rutile TiO2 [P4_2/mnm], O monovacancy (V_O), charge +1, spin 1/2, about Cs symmetry, nucleus: Ti with 6 O at 1.99 to 2.05 Å, with the most spin / PBEsol on HSE06 geometries (remark: not checked against measurements; the defect's images may have set the spin's place; its structure isn't quite that of the measured centre) / ⁴⁷Ti quadrupolar coupling constant 13.9 MHz